Within N12, GaPS2Se2 (C2) (on the lattice of InPS2Se2) is found to have a calculated lowest direct bandgap of 2.166 eV.
barium strontium nickel oxide (BaSr5Ni2O8) (C2) was studied in PBEsol+DMFT, where its calculated bandgap equals 3.0 eV.